zinc blende ZnS in No. 216 by DFT (PBE) → relative energy E_rel vs. the P63mc (form 1) polymorph -1.30 meV atom⁻¹